With r²SCAN on HSE06 geometries, we obtain for Cr on Ti's site in rutile TiO2 (P42/mnm) (charge +1, spin 1/2, about C1 symmetry, nucleus: Ti with 6 O at 1.90 to 2.01 Å, 2.94 Å from the atom with the most spin) (remark: not checked against measurements) a CQ(⁴⁷Ti) of -24.4 MHz.